Computed values

Er3Os (Pnma) was studied in r²SCAN, where its number of electrons in occupied 5d states per Er atom equals 2.0, its centre of gravity of the occupied Er 5d states with respect to the Fermi energy equals -1.89 eV, its number of electrons in occupied 5d states per Os atom equals 7.3 and its centre of gravity of the occupied Os 5d states with respect to the Fermi energy equals -2.21 eV. GaPt3Ni8 (Cm, #8) was studied in r²SCAN, where its net magnetic moment μ equals 0.53 μ_B/atom. Pd6Sr2SiB (R-3m, #166) was studied in r²SCAN, where its atomic volume equals 18.1 Å³ per atom. Ir5WTi4 (P4/mmm, #123) was studied in r²SCAN, where its ρ × λ (worst axis) equals 11.8 ×10⁻¹⁶ Ω m². Within r²SCAN, AcCu3Cs2F12 (R-3m, #166) is found to have a NN Cu–F separation of 1.88 Å, a NN Ac–F separation of 2.54 Å and a NN Cs–F separation of 2.84 Å. Within r²SCAN, Sn2In4Mg3 (C2/c, #15) is found to have an electric field gradient (EFG) V_zz at tin nuclei of -4.45 ×10²¹ V/m² and a (V_xx − V_yy)/V_zz at the Sn site of 0.88. NiI2F2 (Cmmm, #65) was studied in r²SCAN+U+rVV10, where its local magnetic moment on Ni equals 1.26 μB and its local magnetic moment on F equals -0.04 μB. Within r²SCAN, Al4Pt2Ni (R-3m, #166) is found to have a shear modulus G of 52.0 GPa, a Young's modulus of 141 GPa, a lateral contraction ratio ν of 0.36, a density of 8.94 g/cm3, a bulk modulus of 167 GPa and a universal anisotropy factor A_U of 2.0. La2NI2F (Ibam, #72) was studied in r²SCAN+rVV10, where its ΔE_f equals -2.56 eV atom⁻¹. CoScC2 (P4/nmm, #129) was studied in r²SCAN, where its imaginary part of the interband dielectric function at 0.5 eV equals 27, its imaginary part of the interband dielectric function at 0.75 eV equals 41, its imaginary part of the interband dielectric function at 1 eV equals 30, its imaginary part of the interband dielectric function at 1.25 eV equals 32, its imaginary part of the interband dielectric function at 1.5 eV equals 29 and its imaginary part of the interband dielectric function at 2 eV equals 18. Li5AtCl4 (P3m1, #156) was studied in r²SCAN, where its average Bader charge of Li equals 0.90 e, its average Bader charge of At equals -0.86 e and its average Bader charge of Cl equals -0.91 e. Ru2K4OF10 (I4/mmm, #139) was studied in r²SCAN, where its number of electrons in occupied 3p states per K atom equals 6.0, its band center ε_3p − E_VBM of occupied K states equals -12.37 eV, its number of electrons in occupied 4d states per Ru atom equals 5.8, its band center ε_4d − E_VBM of occupied Ru states equals -3.25 eV, its number of electrons in occupied 2p states per O atom equals 4.5 and its band center ε_2p − E_VBM of occupied O states equals -6.48 eV.